Calculated properties

free-standing (100) slab of polar orthorhombic (Pca21) ZrO2 with 7 cation layers, c as the polar axis, unpassivated
functional: LDA on r²SCAN+rVV10 geometries
remark: not checked against measurements
surface energy (mean of both faces): 1.74 J/m^2
relative energy ΔE referenced to monoclinic P21/c bulk: 439.3 meV per cation
parent-crystal ΔE vs. bulk monoclinic (P21/c): 40.1 meV per cation
absolute value of the vacuum-level discontinuity across the film: 0.01 eV

free-standing (111) slab of monoclinic (P21/c) Hf0.5Zr0.5O2 with 5 cation layers, alternating Hf/Zr planes, under +1.5% in-plane biaxial strain, no adsorbates
functional: one-shot HSE06 on r²SCAN+rVV10 orbitals and geometries
remark: not checked against measurements
surface energy (mean of both faces, relative to the equally strained crystal): 1.36 J/m^2
relative energy (unstrained monoclinic P21/c bulk taken as zero): 439.3 meV per cation
ΔE_bulk of the parent crystal at the same strain vs. the strain-free m-phase (P21/c): 12.1 meV per cation

a free-standing (-111) film of 4 cation layers cut from monoclinic (P21/c) HfO2, bare
functional: PBEsol on r²SCAN+rVV10 geometries
remark: not checked against measurements
surface energy (mean of both faces): 1.18 J/m^2
relative energy ΔE referenced to monoclinic P21/c bulk: 400.1 meV per cation
absolute value of the vacuum-level discontinuity across the film: 0.00 eV